Calculated properties

bare monoclinic WO3(001), ordered monolayer of the thiol C12H23F3S (R-SH → RS* + H*, R = 12,12,12-trifluorododecyl, H* on a surface anion)
functional: optB88-vdW on rev-vdW-DF2 geometries
remark: this kind of calculation missed its lab check; at one density or more, protons moved, so the layer isn't quite the equation's product
most favorable packing density by energy per molecule (1.84 or 3.69): 3.69 molecules/nm²

pristine Cu2O(111), ordered monolayer of the alcohol C12H26O (R-OH → RO* + H*, R = dodecyl, H* on a surface anion)
functional: BEEF-vdW on rev-vdW-DF2 geometries
remark: this kind of calculation missed its lab check; a non-stoichiometric surface may be more stable; at one density or more, not every molecule is bonded to the surface; at one density or more, protons moved, so the layer isn't quite the equation's product; at one density or more, includes a rearrangement of the surface
most favorable packing density by energy per molecule (3.23 or 4.84): 3.23 molecules/nm²

H–Si(111) (one H on each surface Si), ordered monolayer of the alkene C13H26 (Si-H* + R-CH=CH2 → Si-CH2CH2R*, R = undecyl)
functional: optB88-vdW on rev-vdW-DF2 geometries
remark: this kind of calculation missed its lab check
coverage Γ of lowest E per molecule (tested at 3.13, 3.91 and 5.21): 3.91 molecules/nm²

clean anatase TiO2(101) surface, ordered monolayer of the carboxylic acid C7H6O2 (R-COOH → RCOO* + H*, R = phenyl, H* on a surface anion)
functional: optB88-vdW on rev-vdW-DF2 geometries
remark: this kind of calculation missed its lab check; at one density or more, protons moved, so the layer isn't quite the equation's product
coverage Γ of lowest E per molecule (tested at 2.58, 3.45 and 5.17): 3.45 molecules/nm²